DFT results

| Formula | Symmetry | Case | Functional | Remark | Result |
|---|---|---|---|---|---|
| a-In–Ga–Zn–O with cation ratio In:Ga:Zn = 2:1:2 | - | O atom (bonded to 1 In, 1 Ga and 2 Zn; to 1 Ga and 2 Zn without the defect; 3.21 Å from the defect) at an O vacancy holding one H (charge +1; as H on metal; the missing O was bonded to 1 In and 3 Zn; nearest metals Zn at 1.9 Å, Zn at 2.3 Å, Zn at 2.5 Å, In at 2.8 Å and Zn at 3.8 Å) | LAK on r2SCAN geometries | such values missed their lab check; a learned potential made the glass | NQCC C_Q for ¹⁷O 2.44 MHz |
| hexagonal La2O3 | - | Al–vacancy complex (Al_La–Va_O), charge +2, at a 6-fold site of O, 4-fold site of O and a 4-fold site of O, C1 symmetry, local vibrational mode: the 3rd highest of 4, mainly a stretch of O-Al | r2SCAN | - | proportion of the vibrational mode's kinetic energy carried by an O neighbour 1.81 Å away from the Al of the defect (greater share of 2 such neighbours) 0.48; fraction of the mode's kinetic energy localized on the defect's Al atom 0.37; normalized kinetic energy distribution (KED) weight in the mode for a neighboring O atom 1.82 Å away from the defect's Al 0.03; fractional contribution to the mode's kinetic energy from the smaller contributor of 2 oxygen atoms 1.81 Å from the defect's aluminum 0.02; angle of the mode eigenvector to the crystallographic c axis at the defect's aluminum atom 85 degrees |
| a-InZnO (In:Zn = 2:1) | - | O atom (bonded to 3 In and 1 Zn; 2.79 Å from the defect) at an O vacancy with one H 2.7 Å away (charge -1; as H on metal; the missing O was bonded to 3 In and 1 Zn; the metals nearest to the vacant site are In at 1.5 Å, In at 2.1 Å, Zn at 2.2 Å, In at 2.4 Å and In at 3.7 Å) | LAK on r2SCAN geometries | such values missed their lab check; a learned potential made the glass; it may ionize in a larger cell; metals trap two of the electrons, and in HSE06 such forms are almost never as stable as charge +1 | NQCC C_Q for ¹⁷O -1.95 MHz |
| interstitial Ga in low-density vitreous SiO2 | - | averaged over the lowest-energy site in each cell | PBEsol on r2SCAN geometries | not checked against measurements; the glass is a bond-switching model; inside a band | (2+/+) CTL above the VBM -0.58 eV |
| MgO | Fm-3m | Fe on Mg's site, charge +2, spin 2, about D4h symmetry, nucleus: Mg with 6 O at 2.06 to 2.14 Å, 3.01 Å from the atom with the most spin, mean of 4 alike | r2SCAN on HSE06 geometries | the isotropic part lacks core polarization | isotropic hyperfine constant a(²⁵Mg) -0.35 MHz; b(²⁵Mg) = (A∥ − a)/2 -0.19 MHz |
| bare monoclinic HfO2(-111) | - | adsorbed product of the step WF5* → WF4* + F* (earlier: WF6 dissociates at its bond to F), coverage 0.76 per nm² | r2SCAN on r2SCAN+rVV10 geometries | the product may have lower forms | change in the vacuum energy level from the adsorbate-free to the adsorbate-covered surface 0.69 eV |
| amorphous phase of ZrSiO4 | - | one Ne atom, at one cell's bottleneck, in a ring of 2 Zr, 4 Si and 6 O atoms, centred 1.61 Å from the nearest atom of the undisturbed glass, closest contact Ne to O 2.32 Å | r2SCAN+rVV10 | not checked against measurements; a learned potential made the glass | permeation activation energy E_P (maximum along the most favorable pathway through the glass, measured from the free gas) 1.21 eV; energy barrier for diffusion along the easiest path through the glass (highest point minus lowest-energy site) 1.37 eV; ZPVE contribution to the permeation energy barrier 0.03 eV |
| second transition state in the aqueous cleavage of the Ge-H bond of Ge(SiH3)3-H (a cluster model of SiGe) by NH2O⁻ | - | 3 further explicit waters, etchant at 1 mol/L, associative path; at this point: Ge-H breaks and H transfer | ωB97M-V/SMD//B3LYP-D4 | - | Ge(central)–H(leaving) Wiberg index 0.14; IAO-derived charge of the germanium center 0.25 e; partial charge on the leaving hydrogen from intrinsic atomic orbital analysis -0.28 e |
| the gas-phase protolysis Al(CH3CH(CH3)O)(CH3)2 + CH3OH → Al(CH3O)(CH3)2 + CH3CH(CH3)OH | - | - | transition-state theory with Eckart tunneling on PBE0-D3(BJ)//ωB97X-D3(BJ) | the same calculation in ωB97M-V missed its lab check on rates; overstated, as the saddle lies below the reactants | base-10 logarithm of the limiting high-pressure rate constant k_∞ in cm³ molecule⁻¹ s⁻¹ at 100 °C -9.6; base-10 logarithm of the limiting high-pressure rate constant k_∞ in cm³ molecule⁻¹ s⁻¹ at 200 °C -9.6; base-10 logarithm of the limiting high-pressure rate constant k_∞ in cm³ molecule⁻¹ s⁻¹ at 300 °C -9.7; base-10 logarithm of the limiting high-pressure rate constant k_∞ in cm³ molecule⁻¹ s⁻¹ at 400 °C -10.2 |
| ordered AlSb0.75As0.25 | P-43m, no. 215 | substitutional Zr on the Al site (Zr_Al), atomically ordered alloy | HSE06 | a further charge may be stable; this method missed its lab check | maximum stable charge state 1 e; lowest stable net charge 0.00 e |
| monoclinic ZrO2 | - | N–Ta complex (N_O–Ta_Zr), charge +1, spin 1/2, on the O site with 3 Zr at a mean 2.09 Å, about C1 symmetry, nucleus: Zr with 6 O at 2.06 to 2.25 Å and 1 N at 2.18 Å, 2.18 Å from the atom with the most spin | DD-PBE0 on HSE06 geometries | not checked against measurements; this charge is never the stable one | quadrupolar coupling constant of ⁹¹Zr -24.8 MHz |
| the reaction IrO(MeCp)* → IrO* + (MeCp)* on Ir(100) | - | - | RPBE//rev-vdW-DF2 | this method puts whole depositions too far uphill; an adsorbate's ring lies on the surface, and has nearly left its metal | reaction energy for separately adsorbed reactants and products -1.43 eV |
| dissociation of adsorbed CH3CH2OH into adsorbed CH3CH2O and H on Mo(110) with 2.3 preadsorbed Cp ligands per nm² | - | A = 1.75 nm² | optB88-vdW//rev-vdW-DF2 | the same calculation in rev-vdW-DF2 missed its lab check on clean surfaces' barriers; the clean surface's cell may differ in width | E_TS(covered) − E_TS(clean), both relative to the gas phase 0.17 eV |
| unmodified copper (100) | - | ordered monolayer of the alcohol C12H26O (R-OH → RO* + ½ H2, R = dodecyl) | BEEF-vdW on rev-vdW-DF2 geometries | not checked against measurements; a small difference, which magnifies errors | reaction energy per additional molecule as coverage goes from 3.94 to 4.51 nm⁻² (negative if favourable) -1.9 eV; reaction energy per additional molecule as coverage goes from 4.51 to 5.26 nm⁻² (negative if favourable) 0.5 eV |
| amorphous SiO2 with 4.1 Si-CH3 per nm² | - | N atom (in a molecule with no bond to the surface; bonded to 2 C and Hf; one of 4 alike) of intact adsorbed Hf(NEtMe)4, coverage 0.69 per nm² | r2SCAN ΔSCF on r2SCAN+rVV10 geometries | not checked against measurements; one small patch, and a learned potential made the glass | initial-state N 1s CLS (ref. N bound to 2 C and Hf in TEMAH gas) -0.16 eV |
| Ti | P63/mmc, no. 194 | Cr at an interstitial site (Cr_i) | optB86b-vdW on r2SCAN geometries | not checked against measurements | heat of solution of Cr from bulk chromium 1.89 eV |
| rhombohedral perovskite LaAlO3 | - | Sr–H complex (Sr_La–H_i), charge state 0, C1 symmetry | r2SCAN | - | length of the defect's H-O bond 0.983 Å; H···O distance from the defect H atom to the nearest acceptor it points toward 1.724 Å; total spin moment m_spin 0 μ_B |
| gas-phase dissociative ionization e⁻ + SeCl(OtBu) → Se(OtBu) + Cl⁺ + 2 e⁻ | - | - | PBE0-D3(BJ)//ωB97X-D3(BJ) | not checked against measurements | thermodynamic energy threshold E_thr at 0 K 15.64 eV |
| GeTe | R3m, no. 160 | polar rhombohedral structure, in compression along [10-10], other stresses relaxed | r2SCAN | past the first instability in r2SCAN | ε_trans (⊥ load, ⊥ [-12-10]) at ε_axial = −10% 10.1 %; ε_trans (⊥ load, ⊥ [-12-10]) at ε_axial = −12% 15.5 %; ε_trans (⊥ load, ⊥ [-12-10]) at ε_axial = −14% 18.6 %; ε_trans (⊥ load, ⊥ [-12-10]) at ε_axial = −16% 20.6 %; ε_trans (⊥ load, ⊥ [-12-10]) at ε_axial = −18% 21.3 %; ε_trans (⊥ load, ⊥ [-12-10]) at ε_axial = −19% 20.2 % |
| rutile MgF2 | - | Ar at an interstitial site (Ar_i) | r2SCAN | the guest may have taken a host atom's site; this charge state isn't settled | d_NN(Ar–Mg) at q = +1 2.33 Å |
| an O vacancy near the interface of SiO2 on the polar faces of 4H-SiC (model 3) | - | 1.1 Å into the amorphous SiO2 from interface 1, the Si face, (0001), of 4H-SiC against SiO2, at a site bonded to 2 Si | HSE06 | one site in one model; shallow levels aren't counted | lowest-formation-energy charge state with the Fermi level at the valence band edge of 4H-SiC 2 e; stable charge state at the CBM of 4H-SiC 0.00 e |
| gallium antimonide GaSb | F-43m, no. 216 | Be on Ga's site at the Sb core of the 30° Shockley partial, Burgers vector 1/6⟨112⟩, line along ⟨110⟩, glide plane (111), core structure: glide set, with its core atoms paired along the line, one defect per 17.3 Å of line | HSE06 on r2SCAN geometries | the same calculation in r2SCAN missed its lab check in Si; includes the potential of a charged line, which depends on the cell; an electronic state is unsure | defect–dislocation binding energy for q = -1, positive for attraction 0.20 eV |
| SiH4 adsorbed on Si-terminated IrSi(011) (axes b < a < c) precovered with 4.4 PF3 per nm² | - | A = 1.57 nm² | rev-vdW-DF2 | this method missed its lab check on clean surfaces; an adsorbed state may be short-lived | ΔΔE_ads vs. clean surface (positive = weaker binding) -0.01 eV |
| reaction Cu(CH3NC(CH2)NCH3)* → Cu* + CH3NC(CH2)NCH3* on Al/Cu-terminated θ-CuAl2(101) | - | - | rev-vdW-DF2 | this method missed its lab check; the saddle has no imaginary mode on a rigid slab | transition-state energy relative to the adsorbed reactant 0.47 eV |
| α-tellurium(IV) oxide | - | gold substitutional on tellurium | HSE06 | spin-orbit coupling matters here, and is left out; less sure for a partly filled d or f shell; an unsure finite-size correction; the carriers may be the host's own; a charge may not be stable; the host's gap may be too narrow | (3-/5-) CTL above the VBM 3.64 eV; (3-/5-) CTL below the CBM 0.55 eV |
| hydroxylated bixbyite Y2O3(111), with 3.1 bridging OH per nm² | - | surface O atom (bonded to 2 Y, and to Si of the adsorbate; 0.1 Å above the adsorbate-free surface's top heavy atom) beside reacted SiMe3Cl (split into C3H9Si (on O) and Cl (on Y)), coverage 0.52 per nm² | r2SCAN ΔSCF on r2SCAN+rVV10 geometries | its lab check passed, but had no case like this; other products may be lower | E_B(O 1s) (adsorbate-free surface E_vac = 0, calibrated to one experimental line) 534.37 eV; oxygen 1s core-electron binding energy shift (ΔCEBE) from the same level in the substrate 1.48 eV; O 1s CLS in the initial-state approximation, relative to the substrate peak 0.74 eV; final-state term of ΔE_B(O 1s) relative to the substrate peak 0.74 eV |
| short-circuited capacitor of tetragonal P4mm PbZr0.5Ti0.5O3(001) with Ni-terminated NiAl(001) electrodes | - | 17 cation planes thick, ending in (Zr,Ti)O2, ordered alloy, CsCl-type NiAl strained to fit the film, abrupt single-domain model | HSE06 band edges on the r2SCAN+rVV10 line-up | this method missed its lab check; carriers spilled into the film in r2SCAN+rVV10, so barriers and fields reflect a pinned band edge, not the interface | n-type SBH (polarization away from the interface) 1.57 eV; electron Schottky barrier height with polarization pointing toward the interface 0.16 eV; hole Schottky barrier height with polarization pointing away from the interface 1.99 eV; Φ_p (P pointing toward the interface) 3.39 eV |
| a free-standing (010) film of 6 cation layers cut from polar orthorhombic (Pca21) ZrO2 | - | polar axis c, 2×1 cell, bare, doped with 2 La for Zr and 1 O vacancy per 54 Å² cell, dopants in the second cation layer | PBEsol on r2SCAN+rVV10 geometries | not checked against measurements | E_sol (from h-La2O3, releasing m-ZrO2) -0.115 eV per La; ΔE_vac(doped) − ΔE_vac(undoped) with ΔE_vac taken as dopant-side face minus far face -0.61 eV |
| H interstitial in amorphous In-Ga-Sn-O (In:Ga:Sn = 4:1:1) | - | mean across sites | DD-PBE0 | a learned potential made the glass; not checked against measurements; in r2SCAN it would probably ionise first at most sites | lowest elementary-step migration energy of metal-bound H to another metal, charge -1 0.84 eV |
| a bilayer of GaSe-type GaInS2 (S-Ga-In-S from the bottom) on GaSe in AbbA AccA stacking | - | sites lettered from the bottom, anions in capitals, strained to a common lattice | r2SCAN+rVV10 | not checked against measurements | energy difference from the AbbA BaaB stacking 70.06 meV per unit cell; interlayer distance between facing atomic planes 3.900 Å; electrostatic potential offset between vacuum plateaus (top minus bottom) -362.3 mV |
| zinc-blende CdTe | F-43m | vacancy of Te next to interstitial H, charge -1 | r2SCAN | such values missed their lab check, which had only other elements | initial-state Cd 3d core-level binding-energy shift relative to the perfect crystal, averaged over 2 atoms 2.2 Å from the defect center -0.15 eV; initial-state Cd 3d core-level binding-energy shift relative to the perfect crystal, averaged over 2 atoms 2.8 Å from the defect center -0.57 eV; initial-state Te 3d core-level binding-energy shift relative to the perfect crystal, averaged over 4 atoms 4.2 Å from the defect center -0.24 eV; mean Te 3d BE shift vs. defect-free bulk in the initial-state approximation (2 atoms 4.3 Å from the defect centre, lower-valued of 2 groups at this distance) -0.29 eV; initial-state Te 3d core-level binding energy shift relative to the pristine crystal for an atom 4.3 Å from the defect center (higher value of 2 inequivalent site types at that distance) -0.16 eV; Te 3d XPS binding energy shift from the pristine host (initial-state approximation, one atom 4.4 Å away from the defect center) -0.16 eV |
| Hf0.5Zr0.5O2 + 18.8 at.% Cr (cation basis), orthorhombic Pbca, antipolar, with 4.69% of O sites empty to balance the dopant charge | - | unstressed, disorder represented by a single Hf13Zr13Cr6O61 quasirandom cell | r2SCAN | not checked against measurements | total energy difference with respect to the polar Pca2_1 polymorph 21.5 meV per formula unit |